| Formula | Symmetry | Case | Theory | Remark | Result |
|---|---|---|---|---|---|
| CsK₆Lu₇Hf₅O₂₄ | C2/m | - | r2SCAN, from the elastic constants | - | vL (polycrystal) 3.89 km/s; polycrystalline transverse sound velocity 2.13 km/s; ΘD (elastic) 202 K |
| Zr₂TaSi₂ | Immm | - | DFT (r2SCAN) | - | modulus of elasticity in shear 87 GPa; modulus of elasticity 221 GPa |
| CdAl₈B₁₄ | P6̄m2 | - | DFT (r2SCAN) | - | atomic volume 9 Å³/atom |
| SnS₂ | Ibam | - | r2SCAN+rVV10 | - | atomic volume 29 Å³/atom |
| NiIn₃V₄O₁₆ | C2/m | - | r2SCAN+U | - | calculated band gap 0.6 eV |
| CsIn₂Te₄ | I422 | - | a learned potential, on slabs that it relaxed and DFT didn't | - | mean surface energy γ of the equilibrium morphology (slabs relaxed by ML force field, not by DFT) 0.10 J m-2; surface area share of the dominant form in the equilibrium morphology (slabs relaxed by ML potential, not DFT) 98 %; Wulff shape flatness (MLIP-relaxed slabs, no DFT relaxation) 1; equilibrium crystal shape (ECS) elongation from MLFF-relaxed slabs without DFT relaxation 1.7; sphericity of the equilibrium crystal shape from slabs relaxed with a machine-learning potential rather than DFT 0.80 |
| hexagonal MgB₂ | - | single nickel impurity atom | DFT (r2SCAN) | - | ΔH_sol(Ni on Mg site) 0.72 eV; Mg-site substitutional solution enthalpy of Ni at solute saturation 1.33 eV; relaxation volume of Ni on the Mg site -5.7 Å³; binding energy between a vacancy and substitutional nickel on the magnesium site 0.04 eV |
| Mg3TeO6 | Ia-3 | - | DFT (r2SCAN) | - | bulk elastic modulus 144 GPa |
| Sr₃Mg₄ON₄ | P2/m | - | DFT (r2SCAN) | - | net magnetic moment μ 0.0 μB/atom |
| BaLaPd₄GeSi₃ | P4/nmm | - | DFT (r2SCAN) | - | bulk elastic modulus 72 GPa |
| RhSn₁₂Ge₂TaO₃₂ | Fmmm | - | hybrid DFT (HSE06) | - | formation enthalpy -1.7 eV/atom |
| SrSnF₆ | R3̄ | - | hybrid DFT (HSE06) | - | calculated minimum vertical gap between the valence and conduction bands 7.38 eV |
| CsBaNb22Bi4 | P4mm | - | r2SCAN+rVV10 | - | mass per unit volume 7.80 g/cm³; energy above the convex hull of competing phases 79 meV atom⁻¹; cohesion energy 5.85 eV/atom; Fermi-level density of states 0.98 per eV per atom |
| W₁₄O₄₁(O₂) | P1̄ | - | DFT (r2SCAN) | - | bulk elastic modulus 141 GPa |
| Ca₄Bi₂O | Pnma | - | DFT (r2SCAN) | - | formation enthalpy -1.7 eV/atom |
| Zn6SnO8 | Fm-3m | - | DFT (r2SCAN) | - | formation enthalpy -1.5 eV/atom |
| PbGe15O32 | C2 | - | r2SCANh | - | atomic volume 9 Å³/atom |
| SrAcMgAsO6 | P42/mmc | - | DFT (r2SCAN) | - | mass per unit volume 7.15 g/cm³; cohesion energy 5.49 eV/atom |
| Cu₂₉Se₁₆ | P1̄ | - | DFT (r2SCAN) | - | atomic volume 18 Å³/atom |
| KPtGa | P4/nmm | - | r2SCAN+rVV10 | - | net magnetic moment μ 0.0 μB/atom |
| MnAlSi(1 1 0) | I4mm | spin-unpolarized | DFT (r2SCAN) | - | E_surf 2.1 J m-2 |
| ZrTc(2 1 1) | Pm3̄m | - | DFT (r2SCAN) | - | electron work function 3.7 eV |
| Li₂Ca₂MgSiN₄ | C2/m | - | DFT (r2SCAN) | - | formation enthalpy -1.1 eV/atom |
| RaHf2N3 | P-3m1 | - | DFT (r2SCAN) | - | formation enthalpy -1.5 eV/atom |
| Ti2AgC | P-3m1 | - | DFT (r2SCAN) | - | formation enthalpy -0.5 eV/atom |
| DyY₂In₃O₉ | P6₃cm | - | hybrid DFT (HSE06) | 4f levels left out | calculated band gap 3.6 eV |
| La2Ni2Se | R-3m | (11-20) surface, sites: 1 | RPA, on RPBE's structures | - | nitrogen adsorption energy in the random phase approximation -0.94 eV |
| hexagonal CoNiP | P-62m | - | DFT (r2SCAN) | - | mass per unit volume 7.81 g/cm³; energy above the convex hull of competing phases -20 meV atom⁻¹; cohesion energy 4.76 eV/atom; Fermi-level density of states 0.28 per eV per atom |
| ordered Ni₂Sn₀.₅Ge₀.₅ | P2₁/m | - | DFT (r2SCAN) | - | atomic volume 13 Å³/atom |
| Cu3Sc2AlO6 | P63/mcm | - | DFT (r2SCAN) | - | mass per unit volume 4.75 g/cm³; energy above the convex hull of competing phases 39 meV atom⁻¹; cohesion energy 5.82 eV/atom |
| Fe6Co6Si5Te3 | P-6 | - | DFT (r2SCAN) | - | mass per unit volume 6.88 g/cm³; energy above the convex hull of competing phases 299 meV atom⁻¹; cohesion energy 4.36 eV/atom; Fermi-level density of states 0.48 per eV per atom |
| HfZn(1 1 1) | Pm3̄m | - | DFT (r2SCAN) | - | electron work function 4.0 eV |